We ran r2SCAN+rVV10 on the band of the antisymmetric C-H stretch of CH3 bonded to Si (6 modes per cell) at the reacting site after the step O-H* + SiMe3(NMe2) → O-SiMe3* + HNMe2 on α-quartz SiO2(0001) slab with geminal silanols at 9.7 per nm² (1.4 nm² supercell) (remark: such values missed their lab check in r2SCAN+rVV10; the product may have lower forms) and found that its harmonic vibrational frequency of the band's lowest mode is 3091 cm^-1 and its ν̃_harm of the band's highest-wavenumber component is 3115 cm^-1. When a single Ge vacancy in the near-interface region of Al2O3 on (001)-oriented Ge (7.6 Å inside the Ge at interface 1, the upper (001) face against Al2O3, a site bonded to 4 Ge, Fermi level at Ge VBM, with Ge as reservoir) is calculated with hybrid DFT (HSE06) (remark: one site in one model; not converged with the cell's size; not checked against measurements), the ΔE_f, charge state 0 is 2.82 eV, the ΔE_f, charge state -1 is 2.81 eV and the ΔE_f, charge state -2 is 2.92 eV. When the elementary step Ru(acac)2(CO)2* → Ru(acac)2(CO)* + CO* on Ru(0001) with 13.2 Al nm⁻² preadsorbed (1.59 nm² cell, acac: acetylacetonate) is calculated with harmonic transition-state theory on rev-vdW-DF2 (remark: this method missed its lab check on clean surfaces' barriers; the barrier may be far too high, as the path may not begin at the reactant's lowest pose; the surface itself rearranges; the search may have missed a lower arrangement of the layer; may be too fast, as any rise to the separated fragments isn't counted), the log10 of the reaction probability per gas-surface collision at 300 °C is 0.0. When the reaction B-O + HCl → B-Cl + H-O of one molecule with one B-O bond in borosilicate glass with an atomic ratio B:Si = 4:15 (modeled as Si30B8O72) (B–O scission at a site chosen as representative, 1.37 Å bond, target B bound to 3 O, leaving-group O shared by 1 B and 1 Si with a bridging angle of 131°) is calculated with r2SCAN+rVV10 (remark: the glass is a bond-switching model; the highest of 2 saddles), the zero-point energy (ZPE) contribution to the transition state energy, referenced to the isolated molecule and the empty glass is 0.05 eV. We ran LAK on r2SCAN geometries on an O atom (bonded to 3 In and 1 Zn; 3.63 Å from the defect) at an O vacancy (charge +2; the missing O was bonded to 2 In and 2 Zn; nearest metals Zn at 2.1 Å, In at 2.4 Å, Zn at 2.5 Å, In at 2.7 Å and In at 3.2 Å) in amorphous In-Zn oxide (In:Zn = 2:1) (remark: such values missed their lab check; a learned potential made the glass) and found that its ¹⁷O QCC (C_Q) is -1.75 MHz. When an O atom (bonded to 3 In and 1 Ga; 3.78 Å from the defect) at interstitial H (charge -1; as a hydroxyl; nearest metals Zn at 2.5 Å, In at 2.6 Å, In at 2.8 Å, In at 2.9 Å and In at 3.3 Å) in amorphous 10:1:1 indium-gallium-zinc oxide is calculated with LAK on r2SCAN geometries (remark: such values missed their lab check; a learned potential made the glass; it may ionize in a larger cell; metals trap two of the electrons, and in HSE06 such forms are almost never as stable as charge +1), the ¹⁷O QCC (C_Q) is -3.26 MHz. When the TS of the protolysis W(CH3)4(NH2)2(g) + NH3(g) → W(CH3)3(NH2)3(g) + CH4(g) (singlet pathway) is calculated with ωB97X-D3(BJ), the magnitude of the imaginary vibrational frequency is 1447 cm^-1, the bond length d_W–H of the additional bond between the two reacting species is 2.06 Å, the W-H Mayer bond order (extra bond between the reactants) is 0.14 and the sum of Hirshfeld atomic charges Σq over the fragment from reactant 1 is -0.01 e. We ran DFT (r2SCAN) on an ordered substitutional alloy with Hf occupying 1/16 of the Cu sites in Cu (copper) (Fm-3m) (Cu15Hf (neutral, Im-3m), loaded in tension along [110] with the transverse and shear stresses relaxed) and found that its transverse strain ε_⊥ orthogonal to [001] and the load under an applied tensile strain of 1% is 0.2 %, its transverse strain ε_⊥ orthogonal to [001] and the load under an applied tensile strain of 2.5% is 0.5 %, its transverse strain ε_⊥ orthogonal to [001] and the load under an applied tensile strain of 3.8% is 0.9 %, its transverse strain ε_⊥ orthogonal to [001] and the load under an applied tensile strain of 4.4% is 1.0 %, its transverse strain ε_⊥ orthogonal to [001] and the load under an applied tensile strain of 5% is 1.2 % and its transverse strain ε_⊥ orthogonal to [001] and the load under an applied tensile strain of 5.5% is 1.4 %. We ran DFT-PBEsol on Be,O-codoped wurtzite Al0.75Sc0.25N with 8.33% of the cation sites occupied by Be and 8.33% of the anion sites by O (unstressed, one Al32Sc12Be4N44O4 SQS, +P to −P along the lowest unconstrained path located, 48 f.u. switched) (remark: not checked against measurements) and found that its polarization reversal barrier is 61.0 meV per formula unit. When an N atom (in C9H24HfN3; bonded to 2 C and Hf; one of 3 alike) of the adsorbed product of the step O-H* + Hf(NEtMe)4 → O-Hf(NEtMe)3* + HNEtMe on hydroxylated α-Al2O3(0001), with 5.1 terminal OH and 5.1 bridging OH per nm² (coverage 0.73 per nm²) is calculated with PBEsol ΔSCF on r2SCAN+rVV10 geometries (remark: not checked against measurements; the product may have lower forms), the change in N 1s binding energy from its value for N bonded to 2 C and one Hf in tetrakis(ethylmethylamido)hafnium(IV) vapour is -0.37 eV. When W_6 on clean rutile TiO2(110) (most stable configuration found, no reaction with the surface) is calculated with DFT-PBEsol (remark: the same calculation in r2SCAN+rVV10 missed its lab check; rests on an intact structure that is metastable against reacting with the surface; the program warned about an electronic state; depends on the slab's thickness), the −E_form per atom of the adsorbed cluster, relative to isolated adatoms (positive = stable) is 2.16 eV, the dissociation energy for loss of one atom as an isolated adatom is 2.15 eV, the dissociation energy into adsorbed 4-atom and 2-atom clusters is 3.84 eV and the dissociation energy into adsorbed 3-atom and 3-atom clusters is 4.88 eV. We ran HSE06-D3(BJ)//r2SCAN+rVV10 on the etch step (*N)2(*NH)Si(NH2) + HCl(g) + H2O(g) → (*N)2(*NH)SiCl + H2O(g) + NH3(g) (HCl replacing NH2, with H2O as the proton's relay) on β-Si3N4(0001) surface with 6.0 NH2 and 6.0 NH groups per nm² (surface unit cell of 1.50 nm²) (remark: not checked against measurements) and found that its energy of the separated products relative to the separated reactants is -0.48 eV, its energy change from the separated reactants to the products as adsorbed, desorption not included is -1.25 eV and its ΔE_des for both gaseous products is 0.77 eV. We ran r2SCAN+rVV10 on a single Br atom on free-standing monolayer 1H-MoS2 with two S vacancies, one per face, as close together as possible (remark: r2SCAN+rVV10 missed the one such barrier measured; bonds of the sheet break open; new bonds form within the sheet; the atom probably desorbs more easily than it passes) and found that its E_a for sheet penetration from the landing site is 3.97 eV. When gaseous Pt(C2Me2)(CO)2 (name: (2-butyne)dicarbonylplatinum) is calculated with binary-encounter-Bethe (BEB) theory on Hartree-Fock orbitals with an ωB97M-V threshold (remark: not checked against measurements), the electron-impact total ionization cross section (TICS) at 70 eV is 20.0 Å², the electron-impact total ionization cross section (TICS) at 100 eV is 19.9 Å², the electron-impact total ionization cross section (TICS) at 200 eV is 16.3 Å², the electron-impact total ionization cross section (TICS) at 500 eV is 9.88 Å² and the electron-impact total ionization cross section (TICS) at 1000 eV is 6.06 Å². When an isolated Co adatom at the B-type step (triangular microfacet) on Au(111) is calculated with transition-state theory on RPBE with r2SCAN+rVV10's prefactor (remark: the same calculation in r2SCAN+rVV10 missed its lab check on barriers), the terrace diffusion hop rate per path at 25 °C is 3.2e+10 s⁻¹ and the terrace diffusion hop rate per path at 100 °C is 7e+10 s⁻¹. When an O atom (bonded to Ru; one of 2 alike) of intact adsorbed RuO4 on Si0.5Ge0.5(100)-(2×1) with the dangling bond of every dimer atom saturated by one Cl (surface concentration Γ = 0.82 nm⁻²) is calculated with r2SCAN on r2SCAN+rVV10 geometries (remark: one random arrangement of the alloy; at best metastable, as a reacted form is lower; a bond of the surface opens; less sure, as electrons probably drifted into a level that the hole pulls down), the atoms-in-molecules (AIM) charge on O with the core vacancy present and its charge counted is -0.43 e and the increase in the adsorbate's Bader electron population with the core hole (an overestimate of the charge transfer) is 0.68. When the second TS in the Si-O bond-breaking reaction of the SiO2 model cluster Si(OSiH3)(OH)2-OSiH3 with HF2⁻(aq) (4 further explicit waters, etchant at 1 mol/L, associative path; at this point: H transfer) is calculated with B3LYP-D4/C-PCM, the d(Si–O) for the bond to the leaving group is 1.885 Å and the magnitude of the imaginary vibrational frequency is 88 cm^-1. When beryllium on the aluminum site next to hydrogen in an interstitial position (Be_Al–H_i) in AlN (aluminum nitride) (net magnetization 1 μB (q = -1), 0 μB (q = -2)) is calculated with HISS + one-dimensional multiphonon theory with HSE06 coupling (remark: one charge is never the lowest (negative U); the pair isn't bound at some charges; from an extrapolated curve; other routes probably dominate; depends on where the coupling is taken; such values missed their lab check badly, and real capture can be far faster), the hole-capture cross section of the -2 charge state at 300 K, direct multiphonon process is 1.1e-19 cm². We ran r2SCAN with semicore states on an O atom (bonded to 2 In and 2 Ga at 1.94 to 2.23 Å) in indium gallium oxide (amorphous, 1 In per 2 Ga) (sample 4, generated by quenching, no defect introduced) (remark: such values missed their lab check; a learned potential made the glass) and found that its ¹⁷O QCC (C_Q) is -2.85 MHz. When ZrO2 in the tetragonal P42/nmc phase with 3.12% barium and 3.12% tungsten substitution on the cation sublattice (zero pressure, one Zr30BaWO64 SQS) is calculated with r2SCAN+rVV10, the effective coordination number of Ba is 7.9, the average bond distance of Ba to its bonded neighbors is 2.529 Å, the effective coordination number of Zr is 6.4, the average bond distance of Zr to its bonded neighbors is 2.146 Å, the effective coordination number of W is 4.4 and the average bond distance of W to its bonded neighbors is 1.842 Å. When hafnium on the silicon site (Hf_Si) in orthorhombic TiSi (titanium monosilicide) (Pnma) is calculated with PBEsol on r2SCAN geometries (remark: not checked against measurements), the heat of solution of hafnium (references: bulk Hf and bulk Si) is 3.83 eV. When the reaction Cl* + AlMe2* → AlMe2Cl (ligand's removal by a reducing agent's fragment; following AlMe2Cl → AlMe2* + Cl*; the grafted Al is bonded to three Rh of the surface) on clean Rh(111) (surface cell area 0.99 nm²) is calculated with r2SCAN+rVV10 (remark: r2SCAN+rVV10's magnetism here may be an artefact), the ZPE correction to the barrier is -0.01 eV and the ZPE contribution to the reaction energy, taken to the separated products is -0.02 eV. When Ru on Al's site in Ga3AlP4 (P-43m) (an ordered alloy) is calculated with hybrid DFT (HSE06) (remark: less sure for a partly filled d or f shell), the donor level (+1/0) above E_v is 1.04 eV, the donor level (+1/0) below E_c is 1.25 eV, the acceptor level (0/-1) above E_v is 1.41 eV, the acceptor level (0/-1) below E_c is 0.87 eV, the double acceptor level (-1/-2) above E_v is 1.97 eV and the double acceptor level (-1/-2) below E_c is 0.32 eV. When the reaction H2* → 2 H* on Si-terminated NiSi2(111) precovered with 7.8 H per nm² (1.15 nm² surface supercell) is calculated with harmonic transition-state theory on RPBE//rev-vdW-DF2 (remark: DFT didn't follow the whole path), the log10 of the forward rate constant in s⁻¹ at 200 °C is -2.7, the log10 of the forward rate constant in s⁻¹ at 300 °C is -0.6, the log10 of the forward rate constant in s⁻¹ at 400 °C is 0.9, the log₁₀(k_−1/s⁻¹), reverse step, per site with θ = 1 for each reacting adsorbate, T = 300 °C is 6.2 and the log10 of the reactive uptake coefficient at 300 °C, excluding site blocking by the layer is -12.6. When the reaction NiCp(NO)* → Ni(cyclo[CCHCHCHCH])(NO)* + H* on Ni-terminated δ-Ni2Si(100) (axes b < a < c) precovered with 22.9 Ni per nm² (1.05 nm² surface supercell) is calculated with rev-vdW-DF2 (remark: the program warned about an electronic state), the C–H distance in the transition state, breaking bond is 1.84 Å, the imaginary frequency of the transition state (magnitude, rigid slab) is 602 cm^-1, the net charge on the adsorbate at the saddle point (Bader partitioning) is -1.14 e and the zero-point energy correction to the forward activation energy is -0.21 eV. We ran HISS + one-dimensional multiphonon theory with HSE06 coupling on N on O's site next to a vacancy of Zn in wurtzite ZnO (P63mc) (net spin 2 μB at charge +1 and 1 μB at charge 0, in a metastable form at charge +1) (remark: one charge is never the lowest (negative U); such values missed their lab check badly, and real capture can be far faster) and found that its hole-capture cross section of the 0 charge state at 300 K, direct multiphonon process is 5.3e-19 cm². We ran rev-vdW-DF2 with HSE06 band edges on interstitial Mo in Zn2SnO4 (P4122) (with the pure elements as reservoirs) (remark: a lower state may be missing; the guest may have taken a host atom's site; an unsure finite-size correction; not checked against measurements) and found that its ΔH_f (E_F = E_VBM + E_g/2) is -0.37 eV and its favoured charge state with the Fermi energy at the middle of the band gap is 4 e. We ran optB88-vdW//rev-vdW-DF2 on SiHBr2(ads) → SiBr2(ads) + H(ads) on HfSi(210) (Si termination, b < c < a setting) (remark: the same calculation in rev-vdW-DF2 missed its lab check) and found that its transition-state energy relative to the adsorbed reactant is 0.97 eV. When one Ta atom on free-standing pristine monolayer 1H-MoS2, at 2% biaxial tension is calculated with HSE06+rVV10 on r2SCAN+rVV10 geometries (remark: not checked against measurements; a trap on the path costs more to leave; this method shows no barrier at that structure), the barrier to cross the sheet from its landing position is -0.13 eV. When vacancy-assisted niobium migration in cubic IrAl (Pm-3m) (occupying the Ir lattice site, associated with a missing Ir atom) is calculated with PBEsol on r2SCAN geometries (remark: not checked against measurements; an upper bound; activation energies built on it missed their lab check), the activation energy for migration in three dimensions is 4.76 eV and the highest transition-state energy among the impurity hops, referenced to the ground-state impurity–vacancy complex is 3.15 eV. When AlCpCl adsorbed on Al-terminated NiAl(100) is calculated with rev-vdW-DF2 (remark: this method missed its lab check; an adsorbate's ring lies on the surface, and has nearly left its metal), the E_form using solid Al and CH4, HCl and H2 gases as references is 2.23 eV. We ran HSE06-D3(BJ)//r2SCAN+rVV10 on the reaction As4(g) → As4* (adsorption of a growth species) on clean (110) surface of AlAs (1.36 nm² surface cell) (remark: its k-points omit Γ, so the gap may be too wide) and found that its calculated E_g of the thin slab (surface states included) before adsorption is 2.20 eV, its E_HOMO of the slab before adsorption, referenced to the vacuum level is -6.00 eV, its slab LUMO energy before adsorption, vacuum-referenced is -3.80 eV, its calculated HOMO–LUMO gap of the slab with the molecule adsorbed is 2.12 eV, its highest occupied level of the slab with the molecule adsorbed, relative to vacuum is -5.46 eV and its LUMO level of the slab with the molecule adsorbed (vacuum level = 0) is -3.34 eV.